diffusion of the pair of substitutional Al and a vacancy on Ti sites along the Σ3 (112)[1-10] symmetric tilt grain boundary in rock-salt TiN
functional: RPBE
remark: not checked against measurements
Em along [1-10]: 2.03 eV
Em along [11-1]: 3.84 eV
migration barrier along the easiest direction, referenced to bulk: -1.45 eV
migration barrier in the easiest direction minus the bulk's, plus the segregation energy: -1.90 eV

NiAl (space group #221), vacancy-assisted Rh migration, occupying the Al lattice site, associated with a missing Al atom
functional: PBEsol on r²SCAN geometries
remark: not checked against measurements; a lower, disordered structure isn't counted; an upper bound; activation energies built on it missed their lab check
migration energy for three-dimensional diffusion: 2.26 eV
energy of the highest solute–vacancy exchange transition state above the lowest-energy solute–vacancy pair: 1.15 eV

Al3Y (space group P63/mmc), Y vacancy
functional: RPBE
remark: the same calculation in r2SCAN missed its lab check on diffusion in compounds; a lower path may exist
basal-plane migration energy: 3.27 eV
activation enthalpy of diffusion perpendicular to c, ΔHf + ΔHm, at stoichiometry and 300 °C: 4.88 eV
Em (⊥ c) from the lowest metastable minimum on the path: 2.13 eV
migration barrier along c: 3.27 eV
defect formation energy plus migration barrier along the c axis, stoichiometric crystal at 300 °C: 4.88 eV
c-direction migration barrier Em (reference: lowest metastable intermediate on the path): 2.13 eV

diffusion of the Sc vacancy in bulk Al3Sc
functional: DFT-PBEsol
remark: the same calculation in r2SCAN missed its lab check
Em: 3.52 eV

Ir (space group #225), vacancy-assisted Fe migration, occupying the Ir lattice site, associated with a missing Ir atom
functional: PBEsol on r²SCAN geometries
remark: not checked against measurements
migration energy for three-dimensional diffusion: 2.52 eV
energy of the highest solute–vacancy exchange transition state above the lowest-energy solute–vacancy pair: 1.58 eV
vacancy–solute binding energy, positive for attraction: -0.11 eV

the Si vacancy on Si/Zr-terminated CuAl2-type Zr2Si(211), ideal cut, lowest-energy termination
functional: RPBE
remark: the same calculation in r2SCAN missed its lab check on pure metals' adatoms; this ideal face wouldn't be stable in equilibrium
migration barrier parallel to [-111]: 2.10 eV
total activation energy of diffusion (E_form + E_mig) in the [-111] direction, stoichiometric crystal at 300 °C: 2.88 eV

TiSi2 (space group #70), migration of the In interstitial, lattice constants ordered as a < b < c
functional: PBEsol on r²SCAN geometries
remark: not checked against measurements
Em along [10-1]: 1.61 eV
migration energy for three-dimensional diffusion: 1.63 eV
E_sol of In at the highest saddle point (μ_In = E_bulk): 5.62 eV

wurtzite GaN (space group P63mc), Al migration by the vacancy mechanism, path: the lowest for long-range travel within one plane, on Ga's site, paired with a vacancy of Ga, charge -3
functional: DFT-r2SCAN
remark: not checked against measurements
migration energy: 2.25 eV

Ti5Si3 (space group #193), vacancy-assisted Cu migration, occupying the Ti lattice site, associated with a missing Ti atom
functional: PBEsol on r²SCAN geometries
remark: not checked against measurements; activation energies built on it missed their lab check
Em along [001]: 2.42 eV
upper-bound activation energy for migration in three dimensions: 2.72 eV
energy of the highest solute–vacancy exchange transition state above the lowest-energy solute–vacancy pair: 1.38 eV

TaC (space group #225), vacancy-assisted Cu migration, occupying the C lattice site, associated with a missing C atom
functional: RPBE on r²SCAN geometries
remark: not checked against measurements; activation energies built on it missed their lab check
migration energy for three-dimensional diffusion: 2.65 eV
energy of the highest solute–vacancy exchange transition state above the lowest-energy solute–vacancy pair: 2.59 eV

InP, migration of the Li interstitial, path: the lowest for long-range travel, charge +1
functional: DFT-HSE06
migration energy: 0.63 eV

Mo, diffusion of Mo-site Sn via Mo vacancies, path: the lowest for long-range travel
functional: RPBE
migration energy: 1.62 eV

CoSi2 (space group Fm-3m), Ag migration by the vacancy mechanism, on Co's site, paired with a vacancy of Co
functional: optB86b-vdW on r²SCAN geometries
remark: not checked against measurements; an upper bound; activation energies built on it missed their lab check
migration energy for three-dimensional diffusion: 2.08 eV
energy of the highest solute–vacancy exchange transition state above the lowest-energy solute–vacancy pair: 1.65 eV

TaSi2 (space group #180), migration of the Ag interstitial
functional: PBEsol on r²SCAN geometries
remark: not checked against measurements
migration energy for three-dimensional diffusion: 0.83 eV
E_sol of Ag at the highest saddle point (μ_Ag = E_bulk): 6.23 eV

α-Ti, migration of the O interstitial, path: the lowest for long-range travel
functional: DFT-PBEsol
migration energy: 2.18 eV

HfN (space group Fm-3m), Ta migration by the interstitial mechanism
functional: RPBE on r²SCAN geometries
remark: not checked against measurements
migration energy for three-dimensional diffusion: 1.61 eV
E_sol of Ta at the highest saddle point (μ_Ta = E_bulk): 12.71 eV